{"formula": "CaLaPd4Ge2", "sg": "P-6m2", "case": "(11-20) surface, 4.3 Å film", "xc": "HSE06", "remark": "doubtful: it includes the strain energy of another functional's geometry", "specific surface energy [J/m2]": 0.93}